Calculated properties

DFT-r2SCAN predicts that HfO4Sn (#15) (biaxially strained by +1.5% in the (100) plane) has a unit cell dimension a of 6.853 Å, a unit cell dimension b of 10.71 Å, a cell parameter along the c axis of 5.122 Å, a ρ_calc of 8.637 g cm⁻³, an average nearest-neighbor distance of 2.035 Å and a distance from oxygen to the closest atom in its first coordination shell of 2.007 Å. DFT-HSE06 predicts that CaMo2O4 (#141) has a unit cell dimension a of 6.816 Å, a cell parameter along the c axis of 7.322 Å, a ρ_calc of 5.779 g cm⁻³, an average nearest-neighbor distance of 2.138 Å, a distance from molybdenum to the closest atom in its first coordination shell of 2.120 Å and a d_max from Mo to its first coordination shell of 2.135 Å.